Simulation summary

DFT-r2SCAN run on Mg3PtAu2 in P4/mmm finished: unit cell dimension a = 3.188 Å, cell length c = 9.915 Å, ρ = 10.90 g/cm^3, mean nearest-neighbour (NN) spacing = 2.779 Å, separation of the closest pair of atoms = 2.729 Å
DFT-r2SCAN run on HfZr3Bi4 in Pmmn, magnesium incorporated on the bismuth sublattice (MgBi) (site 1 of 3), 1 in 16 finished: density of states within about 0.4 eV of the Fermi energy = 0.555 states/eV per atom